{"formula": "rhombohedral Zn2KBO3Cl2", "sg": "No. 155", "case": "(0001) biaxial strain, ε = +1.5%", "xc": "HSE06", "computed Eg^dir [eV]": 5.861, "strain energy [meV atom⁻¹]": 3.257, "mean in-plane normal stress in the tension-positive convention [GPa]": 1.647}
{"formula": "orthorhombic Ga3As2Sb", "sg": "No. 31", "case": "same cell size and shape as Al3As2Sb", "xc": "HSE06", "computed Eg^dir [eV]": 0.545}
{"formula": "hexagonal HfS2", "sg": "No. 186", "xc": "r2SCAN+D3(BJ)", "computed Eg^dir [eV]": 2.229}
{"formula": "KBrCl2", "sg": "R-3m", "case": "+4.5% shear strain between [1-100] and [0001]", "xc": "PBEsol0", "computed Eg^dir [eV]": 4.841, "strain energy [meV atom⁻¹]": 0.100, "τ [GPa]": 0.019}